compound	space group	system	theory	remark	result	experiment
W₂FeB₂	Immm	(100) surface, 7.9 Å slab	DFT (PBE)	-	mean distance to the nearest neighbour 2.079 Å; distance between the film's outermost nuclei 6.667 Å; shortest distance between two atoms 1.624 Å	-
PbSnSe₂	R-3m	(11-20) surface, 4.3 Å slab	r2SCAN meta-GGA	-	surface energy 0.17 J/m²	-
MgCd3Zn2O6	P3m1	-	PBE+D3(BJ)	doubtful	hole mass (harmonic mean over directions) 1.059 m_e	-
AlIr	R-3m	(11-20) surface, 8.4 Å slab	r2SCAN meta-GGA	doubtful: it includes the strain energy of another functional's geometry	surface energy 2.24 J/m²	-
carobbiite (potassium fluoride)	-	(001) surface, 8.1 Å slab	DFT (PBEsol)	-	ionization potential 6.08 eV	KF (Fm-3m): ionisation energy 10.44 eV (photoelectric threshold)
Y₃C₂Br	P-3m1	(11-20) surface, 7.2 Å slab	DFT-LDA	-	electron affinity 2.44 eV	-
ordered Ge₁.₅Si₁.₅C	P3m1	(11-20) surface, 5.0 Å slab	DFT (PBE)	-	density of states within about 0.2 eV of the Fermi level 0.411 states/eV per atom	-
ordered Ga₀.₅Al₀.₅As	Cm	(010) surface, 10.0 Å slab	DFT (PBEsol)	-	surface energy 0.67 J/m²	-
SnGe5	P3m1	(11-20) surface, 4.2 Å film, hydrogen-capped	PBE+D3	-	electron affinity 3.38 eV	-
LiYGa₄	P-6m2	Hf_Y center, Hf doping level: 25%	AM05	doubtful	density of states within about 0.4 eV of the Fermi level 0.225 states/eV per atom	-
ordered Ge₀.₁₂₅Si₀.₈₇₅	R3m	Sb_Ge center, substitution level 1/4	DFT (PBEsol)	doubtful: it includes the strain energy of another functional's geometry	substitution energy 0.86 eV	-
niobium(IV) selenide (NbSe₂)	P6₃/mmc	-	GFN1-xTB (tight binding)	-	density of states within about 0.4 eV of the Fermi level 0.992 states/eV per atom	-